First-principles data

| crystal | symmetry | case | functional | remark | result |
|---|---|---|---|---|---|
| In-Ga-Zn oxide (amorphous, 1:3:2 metal atomic ratio) | - | O atom (bonded to 2 Ga and 1 Zn; 2.57 Å from the defect) at an O vacancy (charge 0; the missing O was bonded to 3 Ga; nearest metals Ga at 1.4 Å, Ga at 1.7 Å, Ga at 2.1 Å, Ga at 3.5 Å and Ga at 3.5 Å) | r²SCAN | such values missed their lab check; a learned potential made the glass | quadrupole coupling C_Q of ¹⁷O 6.16 MHz; field-gradient asymmetry η 0.71 |
| beta-Si3N4 | P63/m | interstitial P, in the lowest form on its migration path | r²SCAN | a rival form or path lies close; not checked against measurements | relaxation volume (charge +1, Fermi level at the valence band top) 4.9 Å³; relaxation volume (charge +1, Fermi level at the conduction band bottom) 7.2 Å³ |
| InGaZnO4 (amorphous, quench rate = 3 K/ps) | - | Ga atom (bonded to 4 O; 3.79 Å from the defect) at an O vacancy holding one H (charge -1; as H on metal; the missing O was bonded to 2 In and 1 Zn; nearest metals Zn at 1.4 Å, Ga at 1.5 Å, In at 2.4 Å, Zn at 2.9 Å and Zn at 3.5 Å) | LAK on r2SCAN geometries | such values missed their lab check; a learned potential made the glass; metals trap two of the electrons, and in HSE06 such forms are almost never as stable as charge +1 | quadrupole coupling C_Q of ⁷¹Ga 12.5 MHz |
| gas-phase reaction Mg(acac)2(PMe3) → Mg(acac)2 + PMe3 | - | acac: acetylacetonato | CCSD(T)//PBE0-D3(BJ) | not checked against measurements | bond dissociation enthalpy at 298 K 36.4 kJ/mol |
| SiCl2CH3* ⟶ SiClCH3* + Cl* dissociation on the mixed Ru/Si-terminated (110) facet of RuSi (CsCl type) | - | - | RPBE//rev-vdW-DF2 | not checked against measurements | reaction energy (each species adsorbed separately) 0.51 eV |
| CoSi2 | Fm-3m | free-standing [100] nanowire (d = 1.04 nm), 36 atoms per unit cell, composition Co12Si24, T = 300 K, transport along the wire axis | RPBE on rescaled r2SCAN geometries | not checked against measurements | ballistic conductance 4.12 G₀; ballistic conductance per cross-sectional area 0.367 ×10¹⁵ S/m²; ratio to the bulk's ballistic conductance per area 0.466; ratio to the bulk's conductivity (at the same constant relaxation time) 0.177; share of the ballistic conductance in the majority spin channel 49 % |
| a-SiO2 (normal density, bond-switching model) | - | reaction Si-O + NH3 → Si-NH2 + H-O of one molecule with one Si-O bond, at a typical Si–O–Si linkage of 146°, breaking bond 1.61 Å, target Si bonded to 4 O, leaving O to 2 Si | rev-vdW-DF2 on r2SCAN+rVV10 geometries | not checked against measurements; the glass is a bond-switching model; other bonds change too | energy of the molecule beside the bond before it reacts (relative to the free gas and the empty glass) 0.00 eV |
| reaction 23/2 NiAl(s) + Ni(iPr-dad)2(g) → 5/2 Ni5Al3(s) + 4 AlN(s) + 8 C(s) + 8 CH4(g) | - | iPr-dad: 1,4-diisopropyl-1,4-diazabutadiene | r2SCAN+rVV10//rev-vdW-DF2 | this method missed its lab check, putting depositions too far uphill | electronic reaction energy -13.68 eV; reaction free energy with each gas at 1 bar (200 °C) -18.25 eV; reaction free energy with each gas at 1 bar (300 °C) -19.06 eV; reaction free energy with each gas at 1 bar (400 °C) -19.84 eV |